Task: estimate the PBE result for Sn5S2Se3 (R-3m).
Answer: E_f -0.42 eV per atom

Task: estimate the LDA result for rhombohedral Pb3HgSe4 (R-3m, No. 166).
Answer: computed band gap Eg 0.32 eV

Task: estimate the PBEsol result for tetragonal LaScSi (I4/mmm, No. 139) (on the lattice of LaScGe).
Answer: average nearest-neighbor distance 2.973 Å and average distance from the Si site to its 9 nearest neighbors 3.056 Å

Q: What does HSE06@PBE give for monoclinic Ga3Al3P2N4 (Cm, No. 8)?
A: The computed minimum vertical band gap is 3.502 eV.

Q: What does MACE-MPA-0+D3(BJ) (machine-learned potential) give for tetragonal AgO4I (I-42m, No. 121) (remark: without LO-TO splitting)?
A: The highest phonon wavenumber at q = 0 (without LO–TO splitting) is 746 cm-1.

Q: What does PBE give for orthorhombic WMo3N2 (Imm2, No. 44) (+1.5% biaxial strain in the (001) plane)?
A: The average volume per atom is 12.4 Å³ per atom.

Q: What does PBEsol give for a 2D sheet of VSnS4?
A: The DOS near EF (about ±0.2 eV) is 0.434 states/eV per atom, the spin polarisation near the Fermi level is 50.07 % and the largest single-site spin moment (m_max) is 0.623 Bohr magnetons.

Q: What does PBEsol give for rhombohedral Sn2Ge3Se3Te2 (R3m, No. 160) (+2.4% uniaxial strain along [010], other dimensions held)?
A: The energy relative to the unstrained structure is 4.101 meV per atom and the tension-positive uniaxial stress is 2.200 GPa.

Q: What does SevenNet-0 (machine-learned potential) give for orthorhombic GeSi2O6 (C222, No. 21) (-2.25% biaxial strain in the (001) plane)?
A: The energy relative to the unstrained structure is 5.529 meV per atom and the average in-plane stress (σxx + σyy)/2 (tensile > 0) is -2.624 GPa.

Q: What does PBE give for Hf3NbO8 (Pm-3m) (at 4.5 GPa)?
A: The computed band gap Eg is 0.00 eV.

Task: estimate the PBE result for GaScAl2O6 (R3) (-1.6% biaxial strain in the (11-20) plane).
Answer: reciprocal of the direction-averaged inverse hole effective mass 1.642 m_e, energy relative to the unstrained structure 6.062 meV per atom and average in-plane stress (σxx + σyy)/2 (tensile > 0) -6.009 GPa

Task: estimate the PBEsol result for tetragonal SrC2 (I4/mmm) (+3% uniaxial strain along [110], other dimensions held).
Answer: lowest optical phonon frequency at Γ (imaginary shown as negative) 160.8 cm-1

Task: estimate the LDA result for orthorhombic Co3Cu2 (Immm, No. 71) (+1.6% uniaxial strain along [100], other dimensions held).
Answer: DOS near EF (about ±0.2 eV) 1.063 states/eV per atom, spin polarisation near the Fermi level -66.31 %, largest single-site spin moment (m_max) 1.470 Bohr magnetons, energy relative to the unstrained structure 2.778 meV per atom and tension-positive uniaxial stress 5.675 GPa

Task: estimate the rVV10 result for CrN (I4/mmm) (remark: doubtful).
Answer: DOS near EF (about ±0.4 eV) 0.451 states/eV per atom

Task: estimate the PBEsol result for rhombohedral magnesium germanium nitride (R3m, No. 160).
Answer: lattice parameter a 3.203 Å, unit-cell edge length c 16.24 Å, calculated density 4.312 g/cm^3 and average nearest-neighbor distance 1.884 Å
When MgGeN2 (Pna21) is measured, the density is 4.41 g/cm³ (X-ray density, X-ray powder diffraction).

Task: estimate the PET-OMat-S (machine-learned potential) result for tetragonal Ba4HfZrTi2O12 (I4/mmm, No. 139) (+1% biaxial strain in the (001) plane).
Answer: average volume per atom 14.2 Å³ per atom

Task: estimate the WC result for trigonal Zn2SeTe (P3m1, No. 156).
Answer: computed band gap Eg 0.50 eV
In experiments on ZnSe0.5Te0.5 (alloy, F-43m), the band gap is 2.12 eV.

Q: What does HSE06@PBE give for orthorhombic Ga4AlP5 (Imm2, No. 44) (-0.5% biaxial strain in the (010) plane)?
A: The computed band gap Eg is 2.28 eV.

Q: What does PET-MAD-S 1.6 (machine-learned potential) give for anti-CdCl2-type Cs2O (R-3m) (+2.4% biaxial strain in the (0001) plane) (remark: doubtful: it relaxed to a cell whose proportions differ from the given one's by over 8%; without LO-TO splitting)?
A: The highest phonon wavenumber at q = 0 (without LO–TO splitting) is 256 cm-1.

Q: What does PBEsol give for Sr2TiNbO6 (P4/mmm) (+0.8% biaxial strain in the (110) plane)?
A: The lattice parameter a is 5.603 Å, the unit-cell edge length c is 4.000 Å, the calculated density is 5.450 g/cm^3, the average nearest-neighbor distance is 2.144 Å, the shortest bond length from Sr to its first coordination sphere is 2.801 Å and the first-shell Sr bond distance (max.) is 2.823 Å.

Task: estimate the r2SCAN result for rhombohedral Mn2HfSnO6 (R3, No. 146) (remark: doubtful: it includes the strain energy of another functional's geometry).
Answer: E_f -2.51 eV per atom

Q: What does PBE give for tetragonal Sr3CuFe2O6 (P4/mmm, No. 123) (+2.25% uniaxial strain along [100], other dimensions held)?
A: The net magnetization is 0.56 Bohr magnetons per atom.

Q: What does Stillinger-Weber (force field) give for a sheet of WMoS4 (+0.75% biaxial strain in its plane)?
A: The energy relative to the unstrained structure is 1.411 meV per atom and the mean normal membrane stress (tension positive) is 1.049 N/m.

Q: What does r²SCAN+rVV10 give for orthorhombic Pd3Au3Sn2 (Pmm2, No. 25) (-1.6% biaxial strain in the (001) plane)?
A: The DOS near EF (about ±0.2 eV) is 0.389 states/eV per atom.

Q: What does PBE give for cubic Y2FeAlO6 (Fm-3m, No. 225) (at 10 GPa)?
A: The lattice parameter a is 7.338 Å, the calculated density is 5.995 g/cm^3, the average nearest-neighbor distance is 1.979 Å, the shortest bond length from O to its first coordination sphere is 1.823 Å, the first-shell O bond distance (max.) is 1.846 Å and the ΔV/V0 is -4.362 %.

Task: estimate the PBEsol result for orthorhombic SrPbZrTiO6 (Pmm2, No. 25).
Answer: computed band gap Eg 2.30 eV

Q: What does PET-OMAD-S+D3(BJ) (machine-learned potential) give for rhombohedral SbAlSe2Te (R3m, No. 160)?
A: The arithmetic mean of the Voigt and Reuss shear moduli is 22.22 GPa, the E_VRH is 57.93 GPa, the elastic stiffness c11 is 84.58 GPa, the elastic stiffness c12 is 36.36 GPa, the elastic stiffness c13 is 34.64 GPa and the elastic stiffness c33 is 66.18 GPa.

Task: estimate the PBEsol result for double perovskite BYNO (+0.75% biaxial strain in the (001) plane) (remark: doubtful).
Answer: electron band mass 0.67 m_e

Q: What does PBE give for trigonal WSiC2 (P3m1, No. 156) (P3m1 order with 38% unlike pairs)?
A: The DOS near EF (about ±0.4 eV) is 0.362 states/eV per atom.

Task: estimate the LDA result for cubic perovskite CaSnO3 (Pm-3m).
Answer: electron band mass 0.22 m_e

Q: What does RPBE give for Mg2TiGeO6 (R3) (+1.2% biaxial strain in the (0001) plane)?
A: The electron band mass is 1.21 m_e.

Task: estimate the r2SCAN result for tetragonal PbGeC2 (P-4m2, No. 115) (+2% uniaxial strain along [110], other dimensions held).
Answer: computed minimum vertical band gap 0.328 eV